## C₃Ge₃HfSi₅ (#156)
LDA results
density of states within about 0.4 eV of the Fermi level: 0.290 states/eV per atom